Calculated properties

Q: What does r²SCAN give for MgHf2MnIr2Al2 [P-4m2]?
A: The minimum iridium–aluminum bond distance d_min is 2.73 angstrom, the minimum manganese–aluminum bond distance d_min is 2.73 angstrom, the minimum hafnium–iridium bond distance d_min is 2.74 angstrom, the minimum hafnium–manganese bond distance d_min is 2.74 angstrom and the minimum magnesium–hafnium bond distance d_min is 2.77 angstrom.

Task: estimate the r²SCAN+U result for Cu3Ni4O12Zn [Im-3, No. 204].
Answer: reflection dip wavelength λ_dip 520 nm and dip reflectance 27 %

Task: estimate the r²SCAN+U result for CrLa2LiO6 [P-1, No. 2].
Answer: average QTAIM atomic volume of Li 3.0 Å3, average QTAIM atomic volume of La 18.7 Å3, average QTAIM atomic volume of Cr 7.5 Å3 and average QTAIM atomic volume of O 15.2 Å3

Task: estimate the r²SCAN+U shifted to the HSE06 gap result for Ba3U2PuO9 [Cm].
Answer: refractive index along the b axis at 589 nm 2.32, RI at 589 nm (vibration direction 13° from a) 2.34 and principal index of refraction at λ = 589 nm with vibration direction 13° from c 2.38